We ran DFT (r2SCAN) on Cu5 Pd1 Si2 (space group Immm, orthorhombic) and found that its real relative permittivity (n² − k²) at 633 nm is -8.9 and its Im(ε) at 633 nm is 14.
We ran DFT (r2SCAN) on Ba3 O6 Ru1 (space group P21/c, monoclinic) and found that its shortest Ru–O distance is 1.91 Å and its shortest Ba–O distance is 2.54 Å.
When Nb2 O12 P3 (space group Pbcn, orthorhombic) is calculated with DFT (r2SCAN), the local magnetic moment on Nb is 0.25 μ_B.
We ran DFT (r2SCAN) on TbAs (space group Fm-3m) and found that its terbium 5d density of states at the Fermi energy per eV per terbium atom is 0.085, its arsenic 4s density of states at the Fermi energy per eV per arsenic atom is 0.00 and its arsenic 4p density of states at the Fermi energy per eV per arsenic atom is 0.078.
When I5 K2 N1 O1 Ru1 (space group Pnma, orthorhombic) is calculated with r2SCAN+rVV10, the hole mass along the b-axis is 0.83 m_0, the hole mass along the a-axis is 2.2 m_0 and the effective mass of holes in the c direction is 2.2 m_0.
We ran DFT (r2SCAN) on ordered Zr0.5Ti0.5Pt3 (space group P63/mmc, hexagonal) and found that its density of states at the Fermi level with spin-orbit coupling is 0.12 per eV per atom and its cohesive energy Ec including the spin-orbit interaction is 6.11 eV atom⁻¹.
We ran DFT (r2SCAN) on Ag1 Zr3 (space group Imm2, orthorhombic) and found that its width of the photon-energy range with hyperbolic dispersion is 0.00 eV and its average interband ε₂ between 800 and 2500 nm is 54.
When Cs1 F7 Ge1 Rb2 (space group P4/mbm, tetragonal) is calculated with DFT (r2SCAN), the effective mass of holes in the c direction is 0.75 m_0.
We ran DFT (r2SCAN) on Cu1 N2 Ni1 Sr2 (space group Pmmm, orthorhombic) and found that its strontium 4d density of states at the Fermi energy per eV per strontium atom is 0.11, its copper 3d density of states at the Fermi energy per eV per copper atom is 0.070, its nickel 3d density of states at the Fermi energy per eV per nickel atom is 0.68 and its nitrogen 2p density of states at the Fermi energy per eV per nitrogen atom is 0.26.
When C12H2F8N2S4 (space group P21/c) is calculated with r2SCAN+rVV10, the hole mass along the b-axis is 3.3 m_0, the m* of holes at 4° from the normal to (100) is 14 m_0 and the hole effective mass at 4 degrees from the crystallographic c direction is 36 m_0.
We ran DFT (r2SCAN) on Ge2 Ir1 La2 (space group C2/m, monoclinic) and found that its average QTAIM atomic volume of La is 23.0 Å³, its average QTAIM atomic volume of Ir is 26.7 Å³ and its average QTAIM atomic volume of Ge is 24.4 Å³.
We ran DFT (r2SCAN) on Y2Fe17C3 (space group R-3m) and found that its yttrium 4d density of states at the Fermi energy per eV per yttrium atom is 0.49, its iron 3d density of states at the Fermi energy per eV per iron atom is 0.40 and its carbon 2p density of states at the Fermi energy per eV per carbon atom is 0.63.